First-principles data

At the r2SCAN level, breyite (CaSiO3) [P-1] shows an average ion-clamped dielectric constant of 2.80, an isotropic average of the static dielectric tensor of 8.7, an average polar optical phonon energy ħω_po of 63 meV and a ⟨ħω_ph⟩ of 57 meV. When CaSiO3 (P-1) is measured, the static permittivity is 6.17 (wollastonite, 293 K).

According to r2SCAN, SrCaHfTiO6 [F-43m] has an average ion-clamped dielectric constant of 4.73.

According to r2SCAN, Ta2SnSrO7 [I-4m2] has an average ion-clamped dielectric constant of 5.05.

At the r2SCAN level, 2H-tungsten ditelluride shows an average ion-clamped dielectric constant of 14.40, an isotropic average of the static dielectric tensor of 15.1, an average polar optical phonon energy ħω_po of 26 meV and a ⟨ħω_ph⟩ of 18 meV.

According to r2SCAN, palladium thiophosphate [P-3m1] has an average ion-clamped dielectric constant of 6.40, an isotropic average of the static dielectric tensor of 7.3, an average polar optical phonon energy ħω_po of 46 meV and a ⟨ħω_ph⟩ of 33 meV.

At the r²SCAN+rVV10 and r²SCAN level, In3AsSe3 [Pmn2_1] shows an average ion-clamped dielectric constant of 7.93.

According to r2SCAN, HgCu2SiS4 [I-42m] has an average ion-clamped dielectric constant of 8.34.

At the r2SCAN level, GaNb(PO4)2(SO4) [Cc] shows an average ion-clamped dielectric constant of 3.06.

At the r2SCAN level, NbInSrBaO6 [F-43m] shows an average ion-clamped dielectric constant of 4.39.

At the r2SCAN level, tristrontium tungstate [Cc] shows an average ion-clamped dielectric constant of 3.95.

At the r2SCAN level, SrCa3Ge2 [Pmc21] shows an average ion-clamped dielectric constant of 12.60.

At the r2SCAN level, InGeS3 [P-31m] shows an average ion-clamped dielectric constant of 6.60, an isotropic average of the static dielectric tensor of 11.8, an average polar optical phonon energy ħω_po of 31 meV and a ⟨ħω_ph⟩ of 26 meV.

At the r2SCAN level, Si2BP [I-42d] shows an average ion-clamped dielectric constant of 10.32.

According to r²SCAN+rVV10 and r²SCAN, Bi4GeSe7 [P-3m1] has an average ion-clamped dielectric constant of 17.48.

At the r²SCAN+rVV10 and r²SCAN level, HgAg2SiTe2Se2 [C2] shows an average ion-clamped dielectric constant of 9.89.

According to r2SCAN, S12A7 [I-4] has an average ion-clamped dielectric constant of 2.70.

At the r²SCAN+rVV10 and r²SCAN level, Mo3Te2Se4 [P3m1] shows an average ion-clamped dielectric constant of 13.52.

According to r²SCAN+rVV10 and r²SCAN, Ba8Sb4H2O [I4/mmm] has an average ion-clamped dielectric constant of 8.05.

According to r2SCAN, AgPS [Pnma] has an average ion-clamped dielectric constant of 9.09.

At the r2SCAN level, cubic SrTiO3 [Pm-3m] shows an average ion-clamped dielectric constant of 5.64. Measurements on SrTiO3 (Pm-3m) find an electronic permittivity of 5.2 (perovskite).

At the r2SCAN level, Ga3K [I-4m2] shows an average ion-clamped dielectric constant of 25.84.

At the r2SCAN level, GaAg2BS4 [I-4] shows an average ion-clamped dielectric constant of 6.70, an isotropic average of the static dielectric tensor of 9.4, an average polar optical phonon energy ħω_po of 37 meV and a ⟨ħω_ph⟩ of 31 meV.

At the r2SCAN level, RbNaMgP2O7 [Cmc21] shows an average ion-clamped dielectric constant of 2.18.

At the r²SCAN+rVV10 and r²SCAN level, Ba4O3 [P-43m] shows an average ion-clamped dielectric constant of 17.45.